Simulation summary

Calculations on the band of the C-C stretch of CH bonded to two C and Hf (the lower in wavenumber of 2 such; one mode per cell) at the reacting site after the step O-Hf(C5H5)(NMe2)(OH)* + H2O → O-Hf(C5H5)(OH)2* + HNMe2 (earlier: HfCp(NMe2)3 binds at O-H and loses NMe2 as HNMe2, then H2O replaces the grafted group's NMe2 with OH, releasing HNMe2) on (101) surface of α-cristobalite SiO₂ with 4.9 Q³ silanols/nm² (computational cell 1.6 nm² in area) with PBEsol (remark: not checked against measurements; the product may have lower forms; rough, from few k-points) yield an in-plane IR intensity per cell (x + y) of 0.2 km/mol.